Calculated properties

compound & symmetry & system & method & remark & m_e* [m₀] \\
\hline
monoclinic C10H8As3O6Nb & C2, No. 5 & - & rVV10 & - & 1.27 \\
Cs2Rb2Au2PAs & Pm & on the lattice of Cs2Rb2Ag2PAs & r2SCAN meta-GGA & doubtful & 0.33 \\